[PBEsol] 3-atom palladium cluster on the bare (110) surface of rutile TiO₂, lowest-lying isomer found, unreacted with the support (remark: the same calculation in r2SCAN+rVV10 missed its lab check; depends on the slab's thickness): binding energy per atom relative to isolated adatoms (positive = bound) = 0.69 eV, detachment energy of one atom to an isolated adatom = 1.21 eV, E_f/atom, referenced to the bulk metal = 1.90 eV, binding energy per atom relative to free atoms (positive = bound) = 2.55 eV
[rev-vdW-DF2] a 2-atom Sn cluster on monolayer 1T-SnS2, lowest form found, unreacted with the surface (remark: the same calculation in r2SCAN+rVV10 missed its lab check): binding energy per atom relative to isolated adatoms (positive = bound) = -0.11 eV, detachment energy of one atom to an isolated adatom = -0.21 eV
[r2SCAN+rVV10] a 3-atom W cluster on bare InP(110), lowest form found, including any reaction with the surface (remark: this method missed its lab check; an atom lies within the surface; may include a change of the surface itself; the lowest form lies wholly beneath the top layer; it reacts with the surface, and a lower structure may well be missing): binding energy per atom relative to isolated adatoms (positive = bound) = 0.96 eV
[PBEsol] 2-atom Zn cluster on bare C54-TiSi₂(001), putative ground state, reactive adsorption included (remark: the same calculation in r2SCAN+rVV10 missed its lab check; may include a change of the surface itself; it reacts with the surface, and a lower structure may well be missing; the thin slab distorts; the surface is metastable, as it has a lower form): binding energy per atom relative to isolated adatoms (positive = bound) = -0.21 eV
[r2SCAN+rVV10] Ti_3 on clean AlN(10-10), lowest-lying isomer found, unreacted with the support (remark: this method missed its lab check; the intact adatom is only metastable; its magnetic state differs between methods; the flat form isn't level): binding energy per atom relative to isolated adatoms (positive = bound) = 0.29 eV
[PBEsol] Zn 2-atom cluster supported on TiN(111) with a complete O layer occupying the next layer of N sites, lowest-lying isomer found, unreacted with the support (remark: the same calculation in r2SCAN+rVV10 missed its lab check; an idealized termination): binding energy per atom relative to isolated adatoms (positive = bound) = 0.57 eV, detachment energy of one atom to an isolated adatom = 1.14 eV, E_f/atom, referenced to the bulk metal = 0.95 eV, binding energy per atom relative to free atoms (positive = bound) = 0.63 eV
[r2SCAN+rVV10] m-HfO₂(-111)-supported Ti_3 cluster (bare support), lowest-lying isomer found, unreacted with the support (remark: this method missed its lab check; rests on an intact structure that is metastable against reacting with the surface): binding energy per atom relative to isolated adatoms (positive = bound) = 0.74 eV, detachment energy of one atom to an isolated adatom = 1.38 eV
[r2SCAN+rVV10] 1T-HfS₂-monolayer-supported Sn6 cluster, lowest-lying isomer found, unreacted with the support (remark: this method missed its lab check): binding energy per atom relative to isolated adatoms (positive = bound) = 0.79 eV, detachment energy of one atom to an isolated adatom = 1.56 eV, binding energy per atom relative to free atoms (positive = bound) = 2.78 eV, energy required to break up into separate 4- and 2-atom clusters on the surface = 1.96 eV, energy required to break up into separate 3- and 3-atom clusters on the surface = 2.74 eV
[r2SCAN+rVV10] Ag(111)-supported Pd2 cluster, lowest-lying isomer found, unreacted with the support (remark: this method missed its lab check): binding energy per atom relative to isolated adatoms (positive = bound) = 0.21 eV, detachment energy of one atom to an isolated adatom = 0.43 eV, binding energy per atom relative to free atoms (positive = bound) = 3.28 eV
[PBEsol] a 5-atom Mn cluster on Ir(111), lowest form found, unreacted with the surface (remark: the same calculation in r2SCAN+rVV10 missed its lab check): binding energy per atom relative to isolated adatoms (positive = bound) = 0.14 eV, detachment energy of one atom to an isolated adatom = 0.29 eV, binding energy per atom relative to free atoms (positive = bound) = 4.33 eV, energy required to break up into separate 3- and 2-atom clusters on the surface = 0.39 eV
[rev-vdW-DF2] a 3-atom Au cluster on β-Si3N4(10-10) with 4.5 NH2 and 4.5 NH per nm², lowest form found, unreacted with the surface (remark: the same calculation in r2SCAN+rVV10 missed its lab check; may include a change of the surface itself): binding energy per atom relative to isolated adatoms (positive = bound) = 1.10 eV, detachment energy of one atom to an isolated adatom = 0.72 eV, E_f/atom, referenced to the bulk metal = 1.11 eV, binding energy per atom relative to free atoms (positive = bound) = 2.26 eV
[rev-vdW-DF2] Zn_2 cluster on α-cristobalite SiO₂(101) with 4.9 single silanols per nm², lowest-lying isomer found, unreacted with the support (remark: the same calculation in r2SCAN+rVV10 missed its lab check; a cluster changed between flat and heaped in this method; the heaped form may be barely stable, or a saddle): binding energy per atom relative to isolated adatoms (positive = bound) = 0.02 eV, detachment energy of one atom to an isolated adatom = 0.04 eV, E_f/atom, referenced to the bulk metal = 0.96 eV, binding energy per atom relative to free atoms (positive = bound) = 0.14 eV
[r2SCAN+rVV10] Mg_2 cluster on 1L-MoSe₂, lowest-lying isomer found, unreacted with the support (remark: this method missed its lab check): binding energy per atom relative to isolated adatoms (positive = bound) = 0.20 eV, detachment energy of one atom to an isolated adatom = 0.39 eV, E_f/atom, referenced to the bulk metal = 1.19 eV, binding energy per atom relative to free atoms (positive = bound) = 0.62 eV
[RPBE] Re_6 on clean ZrN(100), lowest-lying isomer found, unreacted with the support (remark: the same calculation in r2SCAN+rVV10 missed its lab check; the program warned about an electronic state): binding energy per atom relative to isolated adatoms (positive = bound) = 1.73 eV, detachment energy of one atom to an isolated adatom = 1.78 eV, E_f/atom, referenced to the bulk metal = 1.90 eV, binding energy per atom relative to free atoms (positive = bound) = 5.14 eV, energy required to break up into separate 4- and 2-atom clusters on the surface = 3.11 eV, energy required to break up into separate 3- and 3-atom clusters on the surface = 4.09 eV
[r2SCAN+rVV10] 4-atom Co cluster on bare CoSi2(111), ending in a Si-Co-Si trilayer, lowest-lying isomer found, unreacted with the support (remark: this method missed its lab check; the flat form isn't level): binding energy per atom relative to isolated adatoms (positive = bound) = -0.52 eV, detachment energy of one atom to an isolated adatom = -0.31 eV, binding energy per atom relative to free atoms (positive = bound) = 5.00 eV, energy required to break up into separate 2- and 2-atom clusters on the surface = 1.21 eV
[PBEsol] Zn_4/hydroxylated α-Al₂O₃(0001) with 15.3 μ-OH per nm², lowest-lying isomer found, unreacted with the support (remark: the same calculation in r2SCAN+rVV10 missed its lab check): binding energy per atom relative to isolated adatoms (positive = bound) = 0.39 eV, detachment energy of one atom to an isolated adatom = 0.96 eV, E_f/atom, referenced to the bulk metal = 1.05 eV, binding energy per atom relative to free atoms (positive = bound) = 0.53 eV, energy required to break up into separate 2- and 2-atom clusters on the surface = 1.39 eV
[r2SCAN+rVV10] Bi_3 on Ru(0001) with every fcc hollow filled by H, lowest-lying isomer found, unreacted with the support (remark: this method missed its lab check; includes the adatoms' reaction with the surface's H): binding energy per atom relative to isolated adatoms (positive = bound) = -0.10 eV, detachment energy of one atom to an isolated adatom = -0.20 eV
[HSE06+D3(BJ)//r2SCAN+rVV10] a 6-atom Bi cluster on a free monolayer of MoS2, with one top S in 16 missing, lowest form found, unreacted with the surface (remark: the same calculation in r2SCAN+rVV10 missed its lab check; each separated part has a vacancy of its own): binding energy per atom relative to isolated adatoms (positive = bound) = -0.96 eV, energy required to break up into separate 4- and 2-atom clusters on the surface = 0.54 eV
[r2SCAN+rVV10] Ta_3 cluster on 1L-WS₂, lowest-lying isomer found, unreacted with the support (remark: this method missed its lab check; the intact adatom is only metastable; rests on an intact structure that is metastable against reacting with the surface): binding energy per atom relative to isolated adatoms (positive = bound) = 2.36 eV
[r2SCAN+rVV10] cluster of 2 Ti atoms on the 2×1-reconstructed Si(100) surface with one H adsorbed on each dimer atom, putative ground state, reactive adsorption included (remark: this method missed its lab check; an atom lies within the surface; it reacts with the surface, and a lower structure may well be missing): binding energy per atom relative to isolated adatoms (positive = bound) = 0.40 eV
[r2SCAN+rVV10] Ti(0001)-supported Re2 cluster, lowest-lying isomer found, unreacted with the support (remark: this method missed its lab check; the slab's magnetism may be an artefact): binding energy per atom relative to isolated adatoms (positive = bound) = 0.22 eV, detachment energy of one atom to an isolated adatom = 0.43 eV, E_f/atom, referenced to the bulk metal = 1.53 eV, binding energy per atom relative to free atoms (positive = bound) = 6.43 eV
[r2SCAN+rVV10] m-WO₃(001)-supported Ir_3 cluster (bare support), lowest-lying isomer found, unreacted with the support (remark: this method missed its lab check; an atom lies within the surface): binding energy per atom relative to isolated adatoms (positive = bound) = 0.73 eV, detachment energy of one atom to an isolated adatom = 1.51 eV
[PBEsol] a 6-atom Sn cluster on W(110), with half a layer of O in threefold hollows (2×1), lowest form found, unreacted with the surface (remark: the same calculation in r2SCAN+rVV10 missed its lab check; the flat form isn't level): binding energy per atom relative to isolated adatoms (positive = bound) = -0.03 eV, detachment energy of one atom to an isolated adatom = 0.06 eV, energy required to break up into separate 3- and 3-atom clusters on the surface = -0.22 eV
[rev-vdW-DF2] cluster of 4 platinum atoms on a bare (10-10)-oriented wurtzite ZnO substrate, lowest-lying isomer found, unreacted with the support (remark: the same calculation in r2SCAN+rVV10 missed its lab check; the intact adatom is only metastable; rests on an intact structure that is metastable against reacting with the surface; the flat form isn't level): binding energy per atom relative to isolated adatoms (positive = bound) = 1.17 eV, detachment energy of one atom to an isolated adatom = 1.58 eV
[PBEsol] adsorbed Ta 2-mer on O-modified Mo(110) (2×1 adlayer, θ = 1/2, threefold-coordinated sites), putative ground state, reactive adsorption included (remark: the same calculation in r2SCAN+rVV10 missed its lab check; it reacts with the surface, and a lower structure may well be missing): binding energy per atom relative to isolated adatoms (positive = bound) = 1.17 eV, E_f/atom, referenced to the bulk metal = 0.27 eV, binding energy per atom relative to free atoms (positive = bound) = 8.66 eV
[r2SCAN+rVV10] Bi_6 on clean TaC(100), lowest-lying isomer found, unreacted with the support (remark: this method missed its lab check): binding energy per atom relative to isolated adatoms (positive = bound) = -0.21 eV, detachment energy of one atom to an isolated adatom = -0.36 eV, binding energy per atom relative to free atoms (positive = bound) = 2.71 eV, energy required to break up into separate 4- and 2-atom clusters on the surface = -0.14 eV, energy required to break up into separate 3- and 3-atom clusters on the surface = 0.15 eV
[r2SCAN+rVV10] a 2-atom Mg cluster on Co(0001), lowest form found, unreacted with the surface (remark: this method missed its lab check): binding energy per atom relative to isolated adatoms (positive = bound) = -0.05 eV, detachment energy of one atom to an isolated adatom = -0.10 eV, E_f/atom, referenced to the bulk metal = -0.47 eV, binding energy per atom relative to free atoms (positive = bound) = 2.29 eV
[PBEsol] Au_2 cluster on 1L-MoTe₂, lowest-lying isomer found, unreacted with the support (remark: the same calculation in r2SCAN+rVV10 missed its lab check): binding energy per atom relative to isolated adatoms (positive = bound) = 0.59 eV, detachment energy of one atom to an isolated adatom = 1.19 eV, E_f/atom, referenced to the bulk metal = 1.65 eV, binding energy per atom relative to free atoms (positive = bound) = 2.08 eV
[RPBE] Zn_4 on clean RuAl(110), lowest-lying isomer found, unreacted with the support (remark: the same calculation in r2SCAN+rVV10 missed its lab check; a larger cell may hold a lower, longer shape): binding energy per atom relative to isolated adatoms (positive = bound) = 0.03 eV, detachment energy of one atom to an isolated adatom = -0.27 eV, E_f/atom, referenced to the bulk metal = -0.46 eV, binding energy per atom relative to free atoms (positive = bound) = 1.20 eV, energy required to break up into separate 2- and 2-atom clusters on the surface = -0.23 eV
[RPBE] Ta(110)-supported Mg4 cluster, lowest-lying isomer found, unreacted with the support (remark: the same calculation in r2SCAN+rVV10 missed its lab check; a larger cell may hold a lower, longer shape): binding energy per atom relative to isolated adatoms (positive = bound) = -0.01 eV, detachment energy of one atom to an isolated adatom = 0.01 eV, E_f/atom, referenced to the bulk metal = -0.37 eV, binding energy per atom relative to free atoms (positive = bound) = 1.70 eV, energy required to break up into separate 2- and 2-atom clusters on the surface = 0.00 eV
[HSE06+D3(BJ)//r2SCAN+rVV10] Sn_2/Ge(100)-p(2×2), clean, asymmetric dimers, lowest-lying isomer found, unreacted with the support (remark: the same calculation in r2SCAN+rVV10 missed its lab check): binding energy per atom relative to isolated adatoms (positive = bound) = 0.27 eV, detachment energy of one atom to an isolated adatom = 0.54 eV, binding energy per atom relative to free atoms (positive = bound) = 3.48 eV
[rev-vdW-DF2] m-ZrO₂(-111)-supported W_3 cluster (bare support), lowest-lying isomer found, unreacted with the support (remark: the same calculation in r2SCAN+rVV10 missed its lab check; rests on an intact structure that is metastable against reacting with the surface): binding energy per atom relative to isolated adatoms (positive = bound) = 2.18 eV, detachment energy of one atom to an isolated adatom = 3.43 eV, E_f/atom, referenced to the bulk metal = 3.46 eV, binding energy per atom relative to free atoms (positive = bound) = 5.27 eV